First-principles data

According to r2SCAN, the (110) surface of SrCo2Sn8 (Cccm) (ending in Sr over 2 Sn and, on the other side, ending in 4 Sn over Sr) has a mean surface energy γ of 0.53 J/m2 and an average of the principal surface stresses (mean of both faces, tension positive) of 1.0 N/m. At the r2SCAN level, the (100) surface of Ti3InN (Cmmm) (ending in TiIn over Ti and, on the other side, ending in Ti over N) shows a mean surface energy γ of 1.79 J/m2 and an average of the principal surface stresses (mean of both faces, tension positive) of 2.4 N/m. At the r2SCAN level, the (110) facet of cubic Y₆Zn₂₃ (Fm3̄m) (outermost layer half a plane of Zn, subsurface 2 Y and, on the other side, outermost layer half a plane of Zn, subsurface Y₂Zn₁₁) shows a mean surface energy γ of 1.30 J/m2 and an average of the principal surface stresses (mean of both faces, tension positive) of 1.5 N/m. According to r2SCAN, the (010) facet of orthorhombic CoRh₄Ga₃ (Pmmm) (outermost layer Rh₂Ga₂, subsurface CoRh₂Ga and, on the other side, outermost layer CoRh₂Ga, subsurface Rh₂Ga₂) has a mean surface energy γ of 1.76 J/m2 and an average of the principal surface stresses (mean of both faces, tension positive) of 3.3 N/m. At the r²SCAN+rVV10 level, the (001) surface of C13H11CdCl2NO5 (P21) (ending in Cl over Cl and Cd and, on the other side, ending in H over H and CN) shows a mean surface energy γ of 0.31 J/m2, a position of filled surface states above the valence band edge of 0.43 eV, an empty surface state depth below E_C of 0.18 eV and an average of the principal surface stresses (mean of both faces, tension positive) of 0.1 N/m. According to r2SCAN, the (001) facet of tetragonal Ba₂Ag₃AlSn₄ (P4̄m2) (outermost layer Ba, subsurface Sn and, on the other side, outermost layer Ag, subsurface 2 Sn) has a mean surface energy γ of 0.77 J/m2 and an average of the principal surface stresses (mean of both faces, tension positive) of -0.1 N/m. At the r2SCAN level, the (101) facet of tetragonal FeCoSn₄ (I422) (outermost layer half a plane of Sn, subsurface Sn and Co and, on the other side, outermost layer half a plane of Sn, subsurface Fe) shows a mean surface energy γ of 0.70 J/m2 and an average of the principal surface stresses (mean of both faces, tension positive) of 1.3 N/m. At the r2SCAN level, the (011) facet of orthorhombic ErCoC₂ (Amm2) (outermost layer Er, subsurface C and, on the other side, outermost layer Co, subsurface C) shows a mean surface energy γ of 2.50 J/m2 and an average of the principal surface stresses (mean of both faces, tension positive) of 1.3 N/m. At the r2SCAN level, the (001) facet of orthorhombic ZnTi₆N₄ (Cmcm) (outermost layer Ti, subsurface N and, on the other side, outermost layer ZnTi, subsurface Ti) shows a mean surface energy γ of 2.18 J/m2 and an average of the principal surface stresses (mean of both faces, tension positive) of 4.2 N/m. According to r2SCAN, the (100) facet of Heusler TmAu₂In (outermost layer 2 Au, subsurface TmIn and, on the other side, outermost layer TmIn, subsurface 2 Au) has a mean surface energy γ of 1.28 J/m2 and an average of the principal surface stresses (mean of both faces, tension positive) of 1.0 N/m. At the r2SCAN level, the (101) facet of chiolite (Na₅Al₃F₁₄) (outermost layer F, subsurface F, F, Na, NaAl, Na, F, F, F, F, F and F and, on the other side, outermost layer F, subsurface F and F) shows a mean surface energy γ of 0.64 J/m2, a position of filled surface states above the valence band edge of 1.75 eV, an empty surface state depth below E_C of 0.15 eV and an average of the principal surface stresses (mean of both faces, tension positive) of 0.7 N/m. At the r2SCAN level, the (100) facet of cubic Hf₃Zn₃N (Fd3̄m) (outermost layer half a plane of Hf, subsurface Hf) shows a mean surface energy γ of 2.22 J/m2 and an average of the principal surface stresses (mean of both faces, tension positive) of 1.0 N/m. According to r2SCAN, the (110) facet of monoclinic Ca₃CuIrO₆ (C2/c) (outermost layer O, subsurface Ca and, on the other side, outermost layer CaO, subsurface O) has a mean surface energy γ of 1.20 J/m2 and an average of the principal surface stresses (mean of both faces, tension positive) of 0.2 N/m. According to r2SCAN, the (001) facet of orthorhombic YNiGe (Pnma) (outermost layer Y, subsurface Y and, on the other side, outermost layer NiGe, subsurface NiGe) has a mean surface energy γ of 1.76 J/m2 and an average of the principal surface stresses (mean of both faces, tension positive) of 0.4 N/m. At the r2SCAN level, the (011) facet of orthorhombic La₂RhN₃ (Immm) (outermost layer N, subsurface Rh and, on the other side, outermost layer La, subsurface N) shows a mean surface energy γ of 1.57 J/m2 and an average of the principal surface stresses (mean of both faces, tension positive) of 2.4 N/m. At the r2SCAN level, the (001) surface of Sr5Pd2In (I4/mcm) (ending in In over 2 Sr and, on the other side, ending in 2 Sr over SrPd2) shows a mean surface energy γ of 0.66 J/m2 and an average of the principal surface stresses (mean of both faces, tension positive) of -0.1 N/m. At the r2SCAN level, the (101̄2) facet of hexagonal YAuGe (P6₃mc) (outermost layer half a plane of Au, subsurface Ge and 2 Y and, on the other side, outermost layer half a plane of Au, subsurface Ge) shows a mean surface energy γ of 1.19 J/m2 and an average of the principal surface stresses (mean of both faces, tension positive) of 0.8 N/m. At the r2SCAN level, the (100) facet of monoclinic Hf₂Nb₂C₃ (C2/m) (outermost layer Hf, subsurface Nb and, on the other side, outermost layer C, subsurface Hf) shows a mean surface energy γ of 3.28 J/m2 and an average of the principal surface stresses (mean of both faces, tension positive) of -0.3 N/m. According to r²SCAN+rVV10, the (101) facet of stannite-type Cu₂HgSiTe₄ (outermost layer half a plane of Hg, subsurface Te) has a mean surface energy γ of 0.49 J/m2 and an average of the principal surface stresses (mean of both faces, tension positive) of 0.0 N/m. According to r2SCAN, the (001) facet of monoclinic Sc₆Te₂Se (C2/m) (outermost layer Te, subsurface Sc and, on the other side, outermost layer Sc, subsurface Se) has a mean surface energy γ of 0.86 J/m2 and an average of the principal surface stresses (mean of both faces, tension positive) of 1.1 N/m. At the r2SCAN level, the (110) surface of Sc3Ge7 (Cmmm) (ending in Ge over Sc, Ge, Ge, Sc, Ge and Ge and, on the other side, ending in Ge over Sc, Ge and Ge) shows a mean surface energy γ of 0.90 J/m2 and an average of the principal surface stresses (mean of both faces, tension positive) of 1.5 N/m. At the r²SCAN+rVV10 level, the (0001) facet of 3R-molybdenum disulphide (R3m) (outermost layer S, subsurface Mo) shows a mean surface energy γ of 0.19 J/m2, a cleavage energy of 23.9 meV/Å² and an average of the principal surface stresses (mean of both faces, tension positive) of 0.1 N/m. According to r2SCAN, the (110) facet of cubic CaMgNi₄ (F4̄3m) (outermost layer 2 Ni, subsurface CaMgNi₂ and, on the other side, outermost layer CaMgNi₂, subsurface 2 Ni) has a mean surface energy γ of 1.60 J/m2 and an average of the principal surface stresses (mean of both faces, tension positive) of 0.9 N/m. According to r²SCAN+rVV10, the (101) surface of AgAlTeS (I212121) (ending in Te over Al and, on the other side, ending in Ag over S) has a mean surface energy γ of 0.54 J/m2 and an average of the principal surface stresses (mean of both faces, tension positive) of 0.0 N/m.